Calculations on GaCu$_{2}$BS$_{4}$ (I$\bar{4}$) (+4.5% uniaxial strain along [100], other dimensions held) with DFT (PBEsol) (remark: without LO-TO splitting) yield a highest-frequency Γ mode without LO–TO splitting of 581 cm^-1.

With r2SCAN meta-GGA, we obtain for ordered Ga$_{0.2}$Al$_{0.8}$N (I$\bar{4}$) (at 5 GPa) (remark: without LO-TO splitting) a highest-frequency Γ mode without LO–TO splitting of 764 cm^-1.

Calculations on PbCdS$_{2}$ (R3m) with DFT (PBEsol) (remark: without LO-TO splitting) yield a highest-frequency Γ mode without LO–TO splitting of 287 cm^-1.

With DFT (PBEsol), we obtain for Hf2MnRh (P4/mmm) (remark: without LO-TO splitting) a highest-frequency Γ mode without LO–TO splitting of 239 cm^-1.